Formula	Space group	Case	Theory	Remark	Result
ordered Hf0.5Zr2.5In4	Cmmm	-	DFT-r2SCAN	-	average DOS within approximately ±0.4 eV of the Fermi level 0.632 states/eV per atom; enthalpy of mixing ΔH_mix from the P4/mbm end members Hf3In4 and Zr3In4 -4.575 meV atom⁻¹
In3Zn3Sc2	Pmmm	-	DFT-r2SCAN	-	average DOS within approximately ±0.4 eV of the Fermi level 0.448 states/eV per atom
In2Au4Pd	Cmmm	neutral Pd-on-In antisite defect (PdIn), 28-atom cell	DFT-HSE06	-	average DOS within approximately ±0.4 eV of the Fermi level 0.296 states/eV per atom
VTiO4	P212121	-	optB88-vdW	-	average DOS within approximately ±0.4 eV of the Fermi level 0.301 states/eV per atom; spin polarisation near the Fermi level 91.24 %; maximum local spin moment 0.958 μ_B
AlB2-type yttrium disilicide	-	Li-on-Si substitution (LiSi), 1 in 16	DFT-r2SCAN	-	average DOS within approximately ±0.4 eV of the Fermi level 0.439 states/eV per atom
SnTi3	Pmmn	-	LAK	-	average DOS within approximately ±0.4 eV of the Fermi level 0.991 states/eV per atom
Pt2Si (diplatinum silicide)	P31m	Ta-on-Pt substitution (TaPt) (11-fold site), 1 in 18	DFT-HSE06	-	average DOS within approximately ±0.4 eV of the Fermi level 0.216 states/eV per atom
VNb4C5	C2/m	B-on-C substitution (B_{C}) (next to 4 Nb and 2 V), 1 in 15	DFT-PBEsol	-	average DOS within approximately ±0.4 eV of the Fermi level 0.414 states/eV per atom
InAu3Sc2	P-3m1	neutral Sc vacancy defect (VSc) (next to 8 Au and 6 In), 36-atom cell	DFT-HSE06	-	average DOS within approximately ±0.4 eV of the Fermi level 0.409 states/eV per atom
NbRh2Pd	P4/mmm	-	DFT (LDA)	-	average DOS within approximately ±0.4 eV of the Fermi level 0.652 states/eV per atom
W2Nb4C5	C2	vanadium-on-W substitution, 25% V	r2SCAN+SOC	-	average DOS within approximately ±0.4 eV of the Fermi level 0.393 states/eV per atom
Al3CuNiRu	P3m1	neutral Ni-on-Ru antisite defect (NiRu), 36-atom cell	rSCAN	-	average DOS within approximately ±0.4 eV of the Fermi level 0.396 states/eV per atom
PtCo2Te4	Fd-3m	neutral native Te interstitial (Te_{i}), 28-atom cell	DFT-PBEsol	-	average DOS within approximately ±0.4 eV of the Fermi level 0.465 states/eV per atom
ZnRh3W2	P4/mmm	neutral Zn-on-Rh antisite defect (ZnRh) (next to 4 Rh, 4 W and 4 Zn), 24-atom cell	DFT-HSE06	-	average DOS within approximately ±0.4 eV of the Fermi level 0.373 states/eV per atom
Be7FeCu8	Fd-3m	far pair	DFT-HSE06	-	average DOS within approximately ±0.4 eV of the Fermi level 0.253 states/eV per atom; spin polarisation near the Fermi level -14.15 %; net spin magnetization integrated over the cell 6.437 μ_B; maximum local spin moment 3.192 μ_B
Sn4Sb3Te	Cmmm	-	DFT-PBEsol	-	average DOS within approximately ±0.4 eV of the Fermi level 0.479 states/eV per atom
AlRh2Mo	P4/mmm	neutral Mo vacancy defect (VMo), 32-atom cell	DFT-HSE06	-	average DOS within approximately ±0.4 eV of the Fermi level 0.378 states/eV per atom
delta-Al3Pd2	P-3m1	Hf-on-Al substitution (HfAl) (6-fold site), 1 in 27	HISS	-	average DOS within approximately ±0.4 eV of the Fermi level 0.196 states/eV per atom
Sr2Pt4NiGe3	P-4m2	-	BEEF-vdW	-	average DOS within approximately ±0.4 eV of the Fermi level 0.700 states/eV per atom
Ta2GaC MAX phase	P63/mmc	Pb substituting for Ta, 1 in 16	OFR2	-	average DOS within approximately ±0.4 eV of the Fermi level 0.379 states/eV per atom
AlCoSi	P21/m	neutral Si vacancy defect (VSi), 36-atom cell	r2SCAN+rVV10	doubtful: the average over energy may be far from the value at the Fermi level itself, and can even change the other way	average DOS within approximately ±0.4 eV of the Fermi level 0.384 states/eV per atom
Ti4Mo3Al9	P4/mmm	neutral Mo vacancy (site 2 of 2), 32-atom cell	DFT-r2SCAN	-	average DOS within approximately ±0.4 eV of the Fermi level 0.611 states/eV per atom
Pd4Cu	I4/mmm	-	DFT-r2SCAN	-	average DOS within approximately ±0.4 eV of the Fermi level 1.435 states/eV per atom
Ga3Ba2Si	Fmmm	Cu-on-Si substitution (CuSi), 1 in 4	DFT-r2SCAN	-	average DOS within approximately ±0.4 eV of the Fermi level 0.500 states/eV per atom